Computed values

Within a mean-field microkinetic model on rev-vdW-DF2 (worse than guessing on published processes), Ir thermal ALD (Ir(EtCp)(CHD)/purge/O3/purge) on Ir(100) (doses: 10 Pa for 2 s then 100 Pa for 10 s, with 5 s purges, chd: 1,3-cyclohexadiene) (remark: this model missed its lab check; the model has no sink for the precursor's carbon, so any that stays limits growth; etching; that may be false, as this functional puts deposition too far uphill; the outcome rests on a by-product's vapour pressure, which is very unsure; etching may be this functional's error) is found to have a net number of Ir atoms deposited per unit area per cycle at 400 °C of -5.1 atoms/nm².